First-principles data

Q: What does hybrid DFT (HSE06) give for vanadium incorporated on the silicon sublattice paired with phosphorus incorporated on the silicon sublattice in 4H-silicon carbide in P6_3mc, no. 186 (4H polytype, charge +1, spin 1/2, on the quasi-cubic site of Si and the quasi-cubic site of Si, about C1 symmetry, nucleus: C with 3 Si at 1.87 to 1.89 Å and 1 V at 1.95 Å, 1.95 Å from the atom with the most spin)?
A: The smallest-magnitude principal component of the carbon-13 HFC tensor is -17.2 MHz, the A(¹³C) principal value (second largest in magnitude) is -19.5 MHz, the ¹³C hyperfine principal value A_zz (largest in magnitude) is -21.0 MHz and the core spin-polarisation contribution to the ¹³C Fermi contact term is 4.45 MHz.

Q: What does DD-r2SCAN give for the (Vac_N + Vac_Al) complex in wurtzite aluminum nitride (net spin 0 μB at charge +2 and 1 μB at charge +1) (remark: the spin is unsure; may be a broken-symmetry spin state; such values missed their lab check)?
A: The 0 K emission peak width (FWHM) for capture of a CBM electron by the +2 charge state is 0.54 eV.

Task: estimate the RPBE result for hafnium diboride in P6/mmm, no. 191 (AlB2-type structure, in shear on (0001) along [2-1-10], other stresses relaxed) (remark: the same calculation in r2SCAN missed its lab check).
Answer: τ_ideal (true shear stress, first peak) 40.0 GPa

Q: What does r2SCAN on HSE06 geometries give for the (Na_Mg + Na_Mg) complex in rock-salt magnesium oxide (charge 0, spin 1, about D2h symmetry, nucleus: Mg with 6 O at 2.07 to 2.19 Å, 2.19 Å from the atom with the most spin, mean of 4 alike) (remark: HSE06, which gave the structure, may spread the hole too far; the isotropic part lacks core polarization)?
A: The A_iso(²⁵Mg) is 1.03 MHz and the ²⁵Mg axial hyperfine parameter b (A∥ = a + 2b) is -0.06 MHz.

Task: estimate the RPBE result for Zn diffusion along the coincidence interface of Cu(111) with C-terminated 3C-SiC(-1-1-1) (matched at 13:9 surface cells, rotated by 13.9°, SiC strained by -1.4% and -1.4%) (remark: the same calculation in r2SCAN missed its lab check; an idealized interface).
Answer: diffusion barrier of the Zn_CuV_Cu pair along [-101] 0.54 eV and diffusion barrier of the Zn_CuV_Cu pair along [1-21] 0.54 eV

Task: estimate the DFT (PBEsol) result for a B1-MgO/B1-ZnO (001) superlattice (2 and 1 cation planes in turn, stress-free, space group I4/mmm, pseudocubic axes a ≤ b, single domain at 0 K and fixed strain) (remark: not checked against measurements; r2SCAN+rVV10 misses the rise in permittivity seen in real (Be,Mg)O films).
Answer: out-of-plane ε_r between E = ±1 MV/cm 13.3, polarization change ΔP_⊥ under 1 MV/cm applied normal to the layers 1.09 μC cm⁻² and energy storage density (ESD) for a cross-plane field of 1 MV/cm 0.55 J/cm³

Q: What does PW6B95-D3(BJ)//ωB97X-D3(BJ) give for the silylation channel of the gas-phase NbI5 + SiH2Cl2 reaction leading to Nb(SiHCl2)I4 + HI (remark: not checked against measurements)?
A: The Δ‡H at 298 K (singlet PES, referenced to separated reactants) is 72.1 kJ/mol.

Q: What does r2SCAN-D4//ωB97X-D3(BJ) give for the gas-phase ion-pair formation e⁻ + Si(OMe)3(dmp) → Si(OMe)3⁻ + dmp⁺ (rearranged) + e⁻ (dmp: 3-dimethylaminopropyl) (remark: not checked against measurements)?
A: The minimum energy thermochemically required for the reaction at 0 K is 7.56 eV.

Task: estimate the ωB97M-V/SMD//B3LYP-D4 result for the aqueous reaction between the NH2O⁻ anion and GeH3-H that breaks the Ge–H bond (3 further explicit waters, etchant at 1 mol/L, direct path with no adduct) (remark: this method missed its lab check).
Answer: G(reactant complex) − G(separated reactants) at 25 °C 23.0 kJ/mol, Gibbs free energy change from the separated reactants to the bond-cleaved intermediate bearing a new group on the central atom at 25 °C 113.1 kJ/mol, TS2 free energy referenced to the free reactants (H-transfer step, T = 25 °C) 117.0 kJ/mol and G_rel of the product complex (25 °C, reference: infinitely separated reactants) 15.0 kJ/mol

Q: What does DFT (PBEsol) give for the band of the umbrella of CH3 bonded to Si (3 modes per cell) at the reacting site before the step O-SiMe3* + SiH2Cl2 → O-SiH2Cl* + SiMe3Cl (earlier: SiMe3(NMe2) binds at O-H and loses NMe2 as HNMe2) on α-cristobalite SiO2(101) with 4.9 single silanols per nm² (1.6 nm² cell) (remark: not checked against measurements; rough, from few k-points)?
A: The per-cell infrared absorption intensity summed over x and y in the surface plane is 97 km/mol.

Q: What does RPBE//rev-vdW-DF2 give for the reaction SiH4* → SiH3* + H* on Si/Ti-terminated Ti5Si3(0001) (remark: the program warned about an electronic state; it probably has a faster way to split)?
A: The activation barrier relative to the adsorbed reactant is 0.48 eV and the apparent activation barrier, referenced to the gas-phase reactant is -1.18 eV.

Task: estimate the hybrid DFT (HSE06) result for O-deficient site (V_O) with added N close to the a-La2O3/a-SiO2 interface (0.5 Å into the amorphous La2O3 from interface 1) (remark: one site in one model).
Answer: M_tot (spin) for charge state 0 1 μ_B, shortest interatomic distance from the N atom to a bonded neighbour, Si, charge state 0 1.698 Å, Q(N) from IAO analysis, charge state 0 -0.74 e and largest atomic Hirshfeld spin population, on N, charge state 0 0.77 μ_B

Task: estimate the harmonic transition-state theory on RPBE//rev-vdW-DF2 result for the reaction Ru(cod)(CO)3* → Ru(CO)3* + cod* on Ru(0001) precovered with 1.3 cod per nm² (1.59 nm² cell, cod: 1,5-cyclooctadiene) (remark: an adsorbed state may be short-lived; only an estimate, as no saddle converged; may be too fast, as any rise to the separated fragments isn't counted).
Answer: log10 of the forward rate constant in s⁻¹ at 200 °C -13.8, log10 of the forward rate constant in s⁻¹ at 300 °C -8.6 and log10 of the forward rate constant in s⁻¹ at 400 °C -4.9

Task: estimate the r2SCAN ΔSCF on r2SCAN+rVV10 geometries result for a Si atom (in SiH3; bonded to 3 H, and to O of the surface) of the adsorbed product of the step O-H* + SiH3(NiPr2) → O-SiH3* + HNiPr2 on dimerized (100) face of Si0.5Ge0.5, each dimer carrying OH on its silicon atom and H on its germanium atom, with the OH groups zigzagging from side to side along the row (coverage 0.82 per nm²) (remark: its lab check passed, but had no case like this; one random arrangement of the alloy; the product may have lower forms).
Answer: Si 2p3/2 binding energy (referenced to the vacuum level of the adsorbate-free surface, calibrated to one measured line) 105.96 eV, ΔBE(Si 2p3/2) vs. the substrate peak 2.33 eV, initial-state contribution to the Si 2p3/2 core-level shift relative to the substrate peak 0.29 eV and final-state relaxation term in BE(Si 2p3/2) − BE(substrate Si 2p3/2) 2.04 eV

Q: What does HISS + one-dimensional multiphonon theory with HSE06 coupling give for the (H_i + Hf_Al) complex in alpha-alumina (net spin 1 μB at charge +1 and 0 μB at charge 0) (remark: one charge is never the lowest (negative U); such values missed their lab check badly, and real capture can be far faster)?
A: The hole capture cross section by direct multiphonon emission at room temperature for the defect in charge state 0 is 2.7e-19 cm².

Task: estimate the r2SCAN+rVV10 result for the point defect Ar_i in rhombohedral antimony telluride in R-3m, no. 166.
Answer: shortest Ar–Te bond length, q = 0 3.13 Å

Task: estimate the r2SCAN on HSE06 geometries result for a substitutional Tc impurity at the Ga site in monoclinic InGaZnO4 in P2/m (Ga and Zn ordered in rows, charge +1, spin 3/2, about Cs symmetry, nucleus: Ga with 5 O at 1.86 to 2.21 Å, 3.41 Å from the atom with the most spin, mean of 2 alike).
Answer: ⁶⁹Ga quadrupole coupling constant 12.9 MHz and spin-up minus spin-down electron count in the atom's Voronoi cell 0.015 electrons

Q: What does r2SCAN+rVV10 give for a C atom (bonded to 3 H and C; one of 2 alike) of intact adsorbed acetylacetone (enol) on bare zinc-blende ZnS(110) (coverage 0.82 per nm²)?
A: The d_min(C–H) is 1.09 Å, the largest bond length d(C–H) is 1.10 Å, the C–C bond length is 1.49 Å and the z − z(top heavy atom of the adsorbate-free surface) is 3.2 Å.

Task: estimate the PBEsol ΔSCF on HSE06 geometries result for an O atom (bonded to 2 Zn at 1.92 to 2.12 Å and 1 In at 2.12 Å; 5.1 Å from the defect's centre; 2.5 Å into the amorphous InGaZn4O7 from the interface) at N on O's site with added H (charge 0; 6.8 Å into the amorphous InGaZn4O7 from the interface) in a stack of amorphous HfO2 on amorphous InGaZn4O7 (remark: atoms' shifts narrowly missed their lab check; one small model of the interface).
Answer: E_B − ⟨E_B⟩ for O 1s (average taken inside the amorphous InGaZn4O7 without the defect) -0.42 eV, initial-state contribution to the O 1s core-level shift relative to the mean line position inside defect-free amorphous InGaZn4O7 -0.30 eV and O 1s CLS, screening part (ref. mean line inside defect-free a-InGaZn4O7) -0.12 eV

Q: What does hybrid DFT (HSE06) give for interstitial H near the interface of SiO2 on Si(111) (0.8 Å into the amorphous SiO2 from interface 2, bonded to 1 O at charge +1, bonded to 1 Si at charge -1) (remark: one site in one model; a metastable level; its rebonding leaves an atom further out short of a bond; this method missed its lab check; includes rebonding)?
A: The charge transition level above the Si VBM for 0 → -1, at the fixed geometry of the initial charge state is 1.18 eV, the E_rel (q: 0 → -1, after the vertical transition) is 0.45 eV, the charge transition level above the Si VBM for -1 → 0, at the fixed geometry of the initial charge state is 0.44 eV, the E_rel (q: -1 → 0, after the vertical transition) is 0.29 eV and the mass-weighted atomic displacement on charge capture or emission, ΔQ (0/-1) is 3.8 amu^½ Å.

Task: estimate the hybrid DFT (HSE06) result for the point defect Ru_Ga in 3C-gallium phosphide (in its lowest form at each charge) (remark: the spin is unsure; not checked against measurements).
Answer: E_f(strained) − E_f(unstrained) for q = -1 at E_F = E_VBM, hydrostatic ΔV/V_0 = -1.5% -30 meV, E_f(strained) − E_f(unstrained) for q = -1 at E_F = E_VBM, hydrostatic ΔV/V_0 = +1.5% 28 meV, ΔE_f at -2% biaxial strain in the (001) plane, lowest-energy defect orientation, q = -1, E_F = E_VBM -184 meV, ΔE_f at +2% biaxial strain in the (001) plane, lowest-energy defect orientation, q = -1, E_F = E_VBM -230 meV, ΔE_form (-1% strain, uniaxial stress ∥ [110], q = -1, E_F at VBM, most stable orientation) -107 meV and ΔE_form (+1% strain, uniaxial stress ∥ [110], q = -1, E_F at VBM, most stable orientation) -47 meV

Task: estimate the DFT (r2SCAN) result for Mn in place of Al at the Σ11 (113)[1-10] symmetric tilt boundary of an L1_2 Al3Sc bicrystal (one solute atom per 1.11 nm²) (remark: not checked against measurements).
Answer: impurity segregation energy at the most favourable site with respect to a substitutional lattice site in bulk Al3Sc (negative = exothermic) -0.08 eV

Task: estimate the DFT-LDA result for layered hexagonal phase of ZnO with a cobalt cation fraction of 16.7%, constrained to stay flat (stress-free, one quasi-random Zn40Co8O48 cell) (remark: not checked against measurements).
Answer: lattice parameter a 3.370 Å and lattice constant c 4.387 Å

Task: estimate the r2SCAN+rVV10//rev-vdW-DF2 result for H loss from SiHI2* to give SiI2* and H* on the Si-terminated (110) facet of Mo3Si already carrying 14.8 F adatoms per nm² (1.35 nm² cell) (remark: not checked against measurements; the surface itself rearranges; the layer rearranges into a higher form than its reference, and a lower one may exist; the layer rearranges into a lower form than its reference; the layer has a lower arrangement that the search missed; may include a further rebuilding of the surface).
Answer: reaction energy at infinite separation of the adsorbed species -0.29 eV

Q: What does DFT (r2SCAN) give for an O vacancy near the interface of Al2SiO5 on GaN(0001) (3.7 Å into the amorphous Al2SiO5 from interface 2, the N face, (000-1), of GaN against Al2SiO5, at a site bonded to 1 Al + 1 Si) (remark: one site in one model; shallow levels aren't counted; includes a wider rearrangement of the stack; a lower structure may be missing)?
A: The stable charge state q for E_F anywhere in the GaN band gap is 2 e.

Q: What does B3LYP-D4/C-PCM give for the intermediate in the aqueous cleavage of the Cd-S bond of Cd(OH)(H2O)2-SH (a cluster model of CdS) by HCl (3 further explicit waters, etchant at 1 mol/L, its parts already together, a path on which the metal first binds the new group; at this point: with the bond whole and a new group other than water on the metal)?
A: The Cd–S_LG distance (LG: leaving group) is 2.471 Å, the new Cd–Cl bond length is 2.475 Å and the angle subtended at the central atom by the added group and the leaving group is 140 degrees.

Task: estimate the DD-r2SCAN result for Mg on Ti's site in rutile TiO2 in P42/mnm (net spin 1 μB at charge -1 and 0 μB at charge -2) (remark: one charge is never the lowest (negative U); depends on the cell's size; the host also self-traps holes; from an extrapolated curve; such barriers missed their lab check, and real ones can be far lower).
Answer: classical hole trapping barrier from configuration-coordinate potential energy curves, defect charge -2 before capture 0.18 eV and hole capture barrier from Marcus theory (initial charge state -2) 0.18 eV

Q: What does optB86b-vdW give for a bilayer of GaSe-type Ga2SSe (Se-Ga-Ga-S from the bottom) on GaS in AbbA CbbC stacking (sites lettered from the bottom, anions in capitals, strained to a common lattice) (remark: not checked against measurements)?
A: The potential step ΔV (upper minus lower vacuum) is -236.6 mV, the interlayer shear mode of rigid layers is 14.8 cm⁻¹ and the layer-breathing mode (LBM) frequency for rigid layers is 27.4 cm⁻¹.

Q: What does r2SCAN on r2SCAN+rVV10 geometries give for a C atom (bonded to 3 H and N; one of 3 alike) of intact adsorbed AlH3(NMe3) on bare Rh(111) (coverage 1.01 per nm²) (remark: partly dissociated, with a bond stretched by over 18%; the hole is probably overscreened in this small cell; a charge-transfer final state, so the main line may lie higher)?
A: The Bader charge of C with the core hole (hole charge included) is -0.83 e and the screening electrons gained by the adsorbate with the core hole (Bader count, which overstates charge transfer) is 0.58.

Task: estimate the r2SCAN+rVV10 result for the reaction N-Ta(NMe2)4* + N2H4 → N-Ta(NMe2)3(NHNH2)* + HNMe2 (co-reactant's ligand exchange; following N-H* + Ta(NMe2)5 → N-Ta(NMe2)4* + HNMe2; the grafted Ta is bonded to one NH of the surface) on β-Si3N4(0001) with 6.0 NH2 and 6.0 NH per nm² (1.50 nm² cell).
Answer: new Ta-N bond length in the product 2.04 Å

Task: estimate the r2SCAN on HSE06 geometries result for the (Si_Ge + Al_Ge) complex in rutile germanium dioxide (charge 0, spin 1/2, about Cs symmetry, nucleus: O with 1 Si at 1.78 Å and 2 Ge at 1.90 to 1.95 Å, 2.54 Å from the atom with the most spin, mean of 2 alike) (remark: in a test radical the isotropic part was over 25% off the all-electron value).
Answer: ¹⁷O Fermi contact term -4.94 MHz and ¹⁷O dipolar hyperfine coupling T (A∥ = a_iso + 2T) -7.24 MHz

Q: What does PBEsol on HSE06 geometries give for the (Sn_Hf + In_Hf) complex in m-hafnium oxide (charge 0, spin 1/2, about C1 symmetry, nucleus: O with 3 Hf at 2.03 to 2.16 Å, 2.77 Å from the atom with the most spin) (remark: a lower, rearranged state exists)?
A: The ¹⁷O Fermi contact term is -4.65 MHz, the ¹⁷O dipolar hyperfine coupling T (A∥ = a_iso + 2T) is -11.8 MHz, the quadrupolar coupling constant χ of oxygen-17 is -1.24 MHz and the spin-up minus spin-down electron count in the atom's Voronoi cell is 0.075 electrons.